Computed values

Within PET-MAD-S 1.6 (machine-learned potential), half-Heusler LiZnP (-0.5% uniaxial strain along [001]) is found to have a mean lattice thermal conductivity at 300 K of 9.925 W/(m K), a lattice thermal conductivity across the c axis at 300 K of 10.07 W/(m K), a lattice thermal conductivity along the c axis at 300 K of 9.633 W/(m K) and a mean lattice thermal conductivity at 300 K with a single isotope of each element of 10.20 W/(m K).

Within PET-OMat-S (machine-learned potential), 2H-LiNbS$_2$ in P6$_3$/mmc, no. 194 is found to have a mean lattice thermal conductivity at 300 K of 12.08 W/(m K), a lattice thermal conductivity across the c axis at 300 K of 16.82 W/(m K), a lattice thermal conductivity along the c axis at 300 K of 2.581 W/(m K) and a mean lattice thermal conductivity at 300 K with a single isotope of each element of 12.20 W/(m K).

Within PET-OMat-S+D3(BJ) (machine-learned potential), antifluorite Li2Se in Fm-3m (at 6 GPa) is found to have a mean lattice thermal conductivity at 300 K of 30.06 W/(m K) and a mean lattice thermal conductivity at 300 K with a single isotope of each element of 37.20 W/(m K).

MgZn3O4 in Pm-3m was studied in PET-MAD-S 1.6+D3(BJ) (machine-learned potential), where its mean lattice thermal conductivity at 300 K equals 16.39 W/(m K) and its mean lattice thermal conductivity at 300 K with a single isotope of each element equals 16.66 W/(m K).